## (110) tetragonal NbRh2Al3 surface in P4/mmm, 8.3 Å slab
HSE06 results
work function Φ: 4.44 eV

## trigonal Zr2O in P-3m1
SevenNet-l3i5 (machine-learned potential) results
remark: doubtful: it relaxed to a cell whose proportions differ from the given one's by over 8%
mean atomic volume: 15.8 Å³/atom

## trigonal CrTiWN3 in P3m1, neutral antisite Cr on the W sublattice (CrW), 24-atom supercell
r2SCAN results
remark: doubtful
spin polarization around the Fermi energy: 34.69 %
largest local spin magnetic moment μ_spin: 2.336 Bohr magnetons

## rutile GeO2, Ge-site vanadium, 1 out of 8
r2SCAN results
remark: doubtful
energy of substitution: -2.40 eV

## (100) orthorhombic Pb3S2Se surface in Immm, 4.2 Å slab
r2SCAN results
⟨dNN⟩: 2.722 Å
z_max − z_min of the slab's atomic positions: 2.061 Å
minimum interatomic distance: 2.694 Å

## Ag4Sn2Se5 in R-3m
PET-MAD-S 1.6 (machine-learned potential) results
elastic constant C11: 62.04 GPa
elastic constant C12: 42.79 GPa
elastic constant C13: 41.85 GPa
elastic constant C33: 80.65 GPa
elastic constant C44: -1.70 GPa

## monoclinic InAl2BP4 in Pm, P-site Sn (SnP) (site 4 of 4), 1 out of 16
PBEsol results
energy of substitution: 0.71 eV

## (11-20) rhombohedral TlO3Cl surface in R3m, 11.9 Å slab
HSEsol results
E_vac − E_VBM: 7.68 eV

## tetragonal Cs2GeF2Br4 in I4/mmm
PBEsol results
electron band mass: 0.61 m₀

## rhombohedral Sr3In3Sn2GeH3 in R3
PET-OMAD-S+D3(BJ) (machine-learned potential) results
formation enthalpy: -0.47 eV/atom

## monoclinic NaYCoWO6 in P2_1, neutral antisite Y on the Na sublattice (YNa), 40-atom supercell
HISS results
remark: doubtful
computed largest Eg near the Fermi energy: 3.035 eV
computed energy gap between occupied and unoccupied states: 0.643 eV

## orthorhombic SrO2 in Pnma
HSE06 results
589 nm reflectivity: 6.481 %
n at 589 nm: 1.683
imaginary refractive index (589 nm): 0.000
n at 193 nm: 1.848
imaginary refractive index (193 nm): 0.159

## (110) L21 GdAu2In surface, 4.9 Å slab
SevenNet-l3i5 (machine-learned potential) results
E_surf: 0.62 J m-2

## monoclinic CsRbPdSe2 in C2/m
PBEsol results
hole effective mass (harmonic mean over directions): 1.142 m₀
VRH shear modulus G: 12.25 GPa
VRH-averaged elastic modulus E: 32.22 GPa
highest Gamma-point phonon wavenumber of the calculated cell: 233.4 1/cm
excess enthalpy over a mechanical mixture of Immm Rb2PdSe2 and Immm Cs2PdSe2: 4.923 meV atom⁻¹
Poisson's ratio (Hill): 0.315

## LaAgZn2 in Pnma, (001) surface, 5.1 Å film
HSE06 results
computed energy band gap: 0.00 eV

## trigonal Nb2WSi3C6 in P3m1, C-site Ge (GeC) (site 1 of 6), 1 out of 24
r²SCAN+SOC results
DOS near EF (about ±0.4 eV): 0.258 states/eV per atom

## (100) tetragonal Rb2AgBiCl6 surface in I4/m, 3.7 Å slab
r2SCAN results
E_vac − E_VBM: 5.52 eV

## trigonal Ta2NbMoCo8 in P3m1, neutral Ta vacancy defect (VTa) (next to 12 Co, 1 Mo and 3 Nb), 36-atom supercell
PBEsol results
DOS near EF (about ±0.4 eV): 1.431 states/eV per atom
spin polarization around the Fermi energy: -6.65 %
total spin moment ms of the cell: 9.861 Bohr magnetons
largest local spin magnetic moment μ_spin: 0.656 Bohr magnetons

## Ti3Al in P63/mmc, Rh substituting for Al, 1 in 6
HSE06 results
remark: doubtful: it includes the strain energy of another functional's geometry
energy of substitution: 0.60 eV

## CaSc2Zn9 in C2/m
LDA (VWN) results
DOS near EF (about ±0.4 eV): 0.613 states/eV per atom

## PdIn, thin (001)-oriented layer, approx. thickness 10 Å, Cd instead of the outermost In
GAM results
DOS near EF (about ±0.2 eV): 0.361 states/eV per atom

## tetragonal HfTiTa2Ge2 in I4mm
r2SCAN results
DOS near EF (about ±0.4 eV): 0.488 states/eV per atom

## (010) monoclinic Zr2CoNi surface in P2_1/m, 4.0 Å slab
r2SCAN results
⟨dNN⟩: 2.422 Å
z_max − z_min of the slab's atomic positions: 1.931 Å
minimum interatomic distance: 2.396 Å

## monoclinic In4Al4As5Sb3 in Cm
OFR2 results
formation enthalpy: -0.31 eV/atom